First-principles data

## NbPt₉Zn₂ (space group P4/mmm), Li_Zn, 1/4 substitution
N12 results
density of states within about 0.4 eV of the Fermi level: 0.675 states/eV per atom

## MgZrSb (space group P4/nmm), (100) surface, 10.8 Å film
SOGGA results
surface energy: 1.3 J/m²

## BaSrTe2 (space group R3m), (11-20) surface, 11.7 Å film
r²SCAN+D4 results
electron affinity: 2.1 eV

## NbB (space group Fm-3m)
r²SCAN results
lattice constant a: 4.609 Å
density: 7.036 g/cm³
mean distance to the nearest neighbour: 2.305 Å
mean distance from Nb to its 6 nearest neighbours: 2.305 Å
measured: NbB (Cmcm): density 7.5 g/cm³

## ScTaRuFe (space group F4̄3m), (110) facet, 4.4 Å thick film
r²SCAN results
density of states within about 0.2 eV of the Fermi level: 1.130 states/eV per atom

## La₂Rh₄NiAs₃ (space group C222), Ru_Rh (site 2 of 3), 1/12 substitution
SevenNet-0 (machine-learned potential) results
substitution energy: 0.6 eV

## FeSeS (space group P2₁/c), Cl_S, 1/8 substitution
r²SCAN results
substitution energy: 1.1 eV

## Ni₃Ge₂ (space group R3̄m), (0001) facet, 6.1 Å thick film
r²SCAN+rVV10 results
work function: 4.8 eV